DFT results

Calculations on an In atom (bonded to 6 O; to 5 O without the defect; 2.74 Å from the defect) at interstitial H (charge -1; as a hydroxyl; nearest metals In at 2.7 Å, In at 2.7 Å, In at 2.9 Å, In at 3.1 Å and Zn at 3.1 Å) in indium zinc oxide (amorphous, 1 In per 1 Zn) with r2SCAN meta-GGA (remark: not checked against measurements; a learned potential made the glass; it may ionize in a larger cell; metals trap two of the electrons, and in HSE06 such forms are almost never as stable as charge +1; includes a lasting rearrangement of the glass; without the cell's charged background, about 0.2 eV higher per unit of positive charge; with the core hole its sign may differ) yield an initial-state In 1s binding energy relative to the average for indium in the defect-free film of 0.21 eV and a change in the atom's initial-state In 1s binding energy on introducing the defect of -0.26 eV.

Calculations on a single copper adatom on copper (111) with gold on a quarter of the top-layer lattice sites with r²SCAN+rVV10 (remark: the added element's arrangement is assumed) yield a shortest adatom–Cu bond length at the saddle point of the hop with the lowest activation energy of 2.27 Å, a height h at the TS of the most favorable hop, above the top atom of the clean surface of 1.75 Å, a Bader charge at the saddle point of the lowest-barrier hop of 0.17 e and a Hirshfeld spin moment (absolute value) of the diffusing adatom at the top of the lowest hopping barrier of 0.00 μB.

Calculations on Y impurity replacing Hf at the 180° DW on (100) in the polar o-phase (Pca2_1) of Hf0.5Zr0.5O2 (with the tetragonal pattern kept and the polar layers in register, cations ordered in planes that alternate along c, charge -1, defect at (0, 0, 0) of the non-polar parent's cell, one defect per 51 Å² of wall) with LDA on r²SCAN+rVV10 geometries (remark: not checked against measurements; the two domains differ here, though by symmetry they shouldn't; uncorrected for its images' field, which can attract the wall) yield a magnitude of the defect energy difference between the two domains of 0.027 eV.

Calculations on Ag in place of one Co atom in the top plane of the ferromagnetic Co(0001) surface with rev-vdW-DF2 (remark: this method missed its lab check on pure metals) yield an incorporation energy of Ag in place of Co with respect to crystalline Ag and ferromagnetic crystalline Co of 0.35 eV and an impurity segregation energy, E(this site) − E(same site type 4.0 Å deep) of -1.23 eV.

Calculations on the reaction C2H5S* → C2H4 + S* + H* at a full inhibitor layer of ethanethiol (bound by EtSH + OH* → C2H5S* + H2O; 3.3 per nm²) on amorphous HfO2 with 6.7 OH per 100 Å² of surface (1.19 nm² cell) with transition-state theory on rev-vdW-DF2//r²SCAN+rVV10 (remark: r2SCAN+rVV10 missed its lab check on layers' densities and losses; one patch of a glass that a learned potential made; the reference surface relaxed to a lower form; with estimated vibrations) yield a log10(k_f/s⁻¹) at 250 °C of -4.9.

With transition-state theory on ωB97M-V//r²SCAN+rVV10, we obtain for dichlorobis(cyclopentadienyl)hafnium adsorbed on Si(100)-(2×1) with H-Si-Si-H surface dimers (one H per dimer atom) (1.18 nm² cell) (remark: not checked against measurements) a log10 of the rate coefficient for molecular desorption in s⁻¹ at 150 °C of 10.0, a log10 of the rate coefficient for molecular desorption in s⁻¹ at 250 °C of 11.5, a log10 of the rate coefficient for molecular desorption in s⁻¹ at 350 °C of 12.4 and a log10 of the rate coefficient for molecular desorption in s⁻¹ at 450 °C of 13.1.

Calculations on Al-doped, O-deficient tetragonal ZrO2 (P42/nmc) with Al on 6.25% of cation sites and compensating vacancies on 1.56% of O sites (clamped to the polar phase's (111) plane at -2% biaxial strain, in its own lowest orientation, one quasi-random Zr30Al2O63 cell) with r²SCAN+rVV10 yield an effective number of nearest neighbors of Al of 4.0, a mean interatomic distance from Al to its bonded neighbors of 1.818 Å, an effective number of nearest neighbors of Zr of 6.5, a mean interatomic distance from Zr to its bonded neighbors of 2.141 Å, an effective number of nearest neighbors of O of 3.1 and a mean interatomic distance from O to its bonded neighbors of 2.115 Å.

Calculations on the gas-phase reaction Sb(OEt)3 → SbH(OEt)2 + MeCHO with r²SCAN-D4//PBE0-D3(BJ) (remark: not checked against measurements) yield a one-step enthalpic barrier at 298 K of 157.8 kJ/mol.